Within HSE06 hybrid DFT, vanadium at the Al position in cubic ordered AlSb0.75As0.25 (P-43m) (chemically ordered alloy) (remark: this method missed its lab check on levels) is found to have a FWHM at room temperature of the luminescence from hole capture by a centre of charge -1 of 0.22 eV.
Within DD-RSH-CAM, B at the P position (BP) in tetragonal ordered In0.5Al0.5P (P-4m2) is found to have a 300 K emission peak width (FWHM) for capture of a CBM electron by the -1 charge state of 0.31 eV.
Ni at the Sn position (NiSn) in inverse spinel zinc orthostannate (P4_122) was studied in DD-RSH-CAM (remark: this method missed its lab check on levels), where its FWHM at room temperature of the luminescence from hole capture by a centre of charge -2 equals 0.65 eV.
Within HSE06 hybrid DFT, C at an interstitial site (C_i) in cubic ordered Ga0.75Al0.25P (P-43m) (chemically ordered alloy) (remark: a lower state may be missing; this method missed its lab check on levels) is found to have a FWHM at room temperature of the luminescence from hole capture by a centre of charge -1 of 0.37 eV.
Si at the S position (SiS) in cubic ordered ZnSe0.25S0.75 (P-43m) (chemically ordered alloy) was studied in HSE06 hybrid DFT, where its FWHM at room temperature of the luminescence from hole capture by a centre of charge -1 equals 0.37 eV.